DFT results

| formula | symmetry | case | functional | remark | result |
|---|---|---|---|---|---|
| BaLi2Si | P6_3/mmc | - | LAK | - | density of states within about 0.2 eV of the Fermi energy 0.152 states/eV per atom |
| FeRh4In5 | P4/mmm | on the lattice of FeCo4In5 | TM | doubtful | magnetic moment per atom 0.19 μ_B/atom |